Simulation summary

Compound & Symmetry & System & Method & Result \\
\hline
ordered MoS1.75Se0.25 & P3m1 & iron-on-molybdenum substitution (Fe_Mo) (site 3 of 4), substituted fraction x = 1/16 & PBE+D3(BJ) & lattice parameter a 3.162 Å; unit-cell parameter c 24.30 Å; average distance from the dopant site to its 6 nearest neighbors 2.376 Å; atomic volume change ΔΩ/Ω0 -0.308 % \\
Hf3CN2 & P2/m & hydrogen-on-nitrogen substitution (H_N) (site 1 of 3), substituted fraction x = 1/8 & PBEsol & lattice parameter a 5.544 Å; b-axis length 3.207 Å; unit-cell parameter c 7.832 Å; average distance from the dopant site to its 6 nearest neighbors 2.304 Å; atomic volume change ΔΩ/Ω0 -0.158 % \\